Cd7S4TeSe2 in Cm / r2SCAN+SOC (remark: doubtful: it includes the strain energy of another functional's geometry) / formation energy from the elements -0.75 eV/atom
AlSiP in P3m1, -4.5% uniaxial strain along [0001], other dimensions held / DD-PBE0 / theoretical smallest direct gap 2.039 eV